r²SCAN+U run on ZnNiF4 in Cmmm finished: mean on-site force constant Φ_ii of Zn = 178 N/m, mean on-site force constant Φ_ii of Ni = 232 N/m, mean on-site force constant Φ_ii of F = 122 N/m
HSE06 + spin-orbit coupling run on Ca4(CN2)N2 in Pnma, holes finished: largest ratio of power factor to scattering time at 300 K = 10 ×10¹⁰ W/(m K² s), largest ratio of power factor to scattering time at 600 K = 13 ×10¹⁰ W/(m K² s), largest ratio of power factor to scattering time at 900 K = 14 ×10¹⁰ W/(m K² s)
HSE06 + spin-orbit coupling run on Cu2 Ge1 Te4 Zn1 in I-42m, tetragonal finished: intrinsic a-axis thermopower at 300 K = -121 μV/K, intrinsic a-axis thermopower at 600 K = -88 μV/K, intrinsic a-axis thermopower at 900 K = -68 μV/K, undoped c-axis Seebeck coefficient at 300 K = -68 μV/K, undoped c-axis Seebeck coefficient at 600 K = -25 μV/K, undoped c-axis Seebeck coefficient at 900 K = 2 μV/K
r²SCAN + spin-orbit coupling run on WO3 (tungsten trioxide) in Pbcm, orthorhombic finished: 900 K thermoelectric power (TEP) without doping = -618 μV/K